orthorhombic TiZrSn$_2$O$_6$ [No. 25], +3% uniaxial strain along [001], other dimensions held by GGA-PBE -> energy relative to the unstrained structure 1.712 meV/atom, uniaxial normal stress (compression negative) 1.196 GPa
NbNi3 [Pmmn], -1.2% biaxial strain in the (010) plane by PET-MAD-S 1.6 (machine-learned potential) -> energy relative to the unstrained structure 4.192 meV/atom, avg. in-plane stress (+ = tension) -4.620 GPa
orthorhombic Na$_2$Ge$_2$Se$_5$ [No. 63], -1.6% uniaxial strain along [010] by GGA-PBEsol -> energy relative to the unstrained structure 0.415 meV/atom, uniaxial normal stress (compression negative) -0.214 GPa
α-Si3N4 [P31c], -1% biaxial strain in the (0001) plane by GFN1-xTB (tight binding) -> energy relative to the unstrained structure 2.527 meV/atom, avg. in-plane stress (+ = tension) -3.535 GPa
tetragonal BiMgK [No. 129], +0.75% shear strain between [100] and [001] by PET-OMAD-S (machine-learned potential) -> energy relative to the unstrained structure 0.051 meV/atom, σ$_{shear}$ 0.069 GPa
tetragonal Ti$_2$ZrHfO$_8$ [No. 89], -4.5% uniaxial strain along [110] by r2SCAN meta-GGA -> energy relative to the unstrained structure 13.71 meV/atom, uniaxial normal stress (compression negative) -9.191 GPa
Ga2NAs [P-4m2], +2.25% shear strain between [100] and [001] by DFT-LDA -> energy relative to the unstrained structure 1.793 meV/atom, σ$_{shear}$ 1.569 GPa
tetragonal Pb$_3$S$_2$Se [No. 139], -1% biaxial strain in the (001) plane by PET-OMat-S (machine-learned potential) -> energy relative to the unstrained structure 2.339 meV/atom, avg. in-plane stress (+ = tension) -1.366 GPa
rhombohedral PbSnSe$_2$ [No. 166], -2.4% biaxial strain in the (10-10) plane by GGA-PBE -> energy relative to the unstrained structure 8.813 meV/atom, avg. in-plane stress (+ = tension) -2.109 GPa
monoclinic MoWSSe$_3$ [No. 8], +5.4% shear strain between [010] and [100] by GFN1-xTB (tight binding) -> energy relative to the unstrained structure 3.163 meV/atom, σ$_{shear}$ 1.027 GPa
monoclinic Hf$_2$P$_3$I$_3$ [No. 6], -1% biaxial strain in the (001) plane by rev-vdW-DF2 -> energy relative to the unstrained structure 1.230 meV/atom, avg. in-plane stress (+ = tension) -0.695 GPa
hcp Rh [P63/mmc], +1% uniaxial strain along [0001], other dimensions held by MEAM (force field) -> energy relative to the unstrained structure 2.259 meV/atom, uniaxial normal stress (compression negative) 5.159 GPa